compound & symmetry & case & method & remark & result \\
\hline
Ag₃Re₅ & Cmm2 & in the Nb₅Ag₃ lattice & rMS-RPBEl & - & DOS within ~0.2 eV of EF 1.009 states/eV per atom \\
In₅RhSc & P4/mmm & +1% strain applied along the [100] axis & v2-sregTM & - & DOS within ~0.2 eV of EF 0.330 states/eV per atom \\
D019 SnV₃ & P6₃/mmc & - & r2SCAN & - & DOS within ~0.2 eV of EF 1.162 states/eV per atom \\
FeIr₅V₄ & P4/mmm & - & PBEsol & - & DOS within ~0.2 eV of EF 1.127 states/eV per atom; spin polarisation in the vicinity of the Fermi level 3.45 %; largest single-site spin moment (m_max) 2.261 μ_B; spin-orbit-induced magnetic anisotropy energy (positive for an easy axis) -0.173 meV atom⁻¹; E_MCA/V (easy axis positive) -2.085 MJ/m³; orbital moment m_orb of the most strongly magnetic element 0.048 μ_B \\
Au4In3Sb3 & P3m1 & +2% biaxial strain in the (0001) plane, other dimensions held & PBEsol & - & DOS within ~0.2 eV of EF 0.388 states/eV per atom; strain-induced change in total energy 9.955 meV atom⁻¹; half-trace of the in-plane stress tensor (compression negative) 3.237 GPa \\
CeSn & P6₃/mmc & - & r2SCAN & - & DOS within ~0.2 eV of EF 4.423 states/eV per atom; mean Fermi velocity ⟨vF⟩ 0.348 10⁵ m/s \\
TiPdNiAl & P-6m2 & +2% biaxial strain in the (10-10) plane & r2SCAN & doubtful: the differences between the cells may be largely numerical noise or rounding & DOS within ~0.2 eV of EF 0.691 states/eV per atom \\
Ti2TaCu6 & P6/mmm & - & SCAN+rVV10 & - & DOS within ~0.2 eV of EF 0.437 states/eV per atom \\
Mo2Ag3Co3 & Amm2 & - & WC & - & DOS within ~0.2 eV of EF 1.062 states/eV per atom; spin polarisation in the vicinity of the Fermi level -0.42 %; largest single-site spin moment (m_max) 0.566 μ_B \\
Al₃Si₂Y₂ & C2/m & -1.2% isotropic strain within the (100) plane & mBEEF & - & DOS within ~0.2 eV of EF 0.271 states/eV per atom \\
InMnY & C2/m & - & PBEsol & - & DOS within ~0.2 eV of EF 0.662 states/eV per atom; polycrystalline shear modulus in the Voigt-Reuss-Hill approximation 38.08 GPa; modulus of elasticity (Hill average) 99.36 GPa; Poisson's ratio (Voigt–Reuss–Hill average) 0.305; polycrystalline longitudinal sound velocity 4.412 km s⁻¹; polycrystalline shear wave velocity 2.339 km s⁻¹ \\
Al₂LaSiZn & I4mm & - & vdW-DF-C09 & - & DOS within ~0.2 eV of EF 0.485 states/eV per atom \\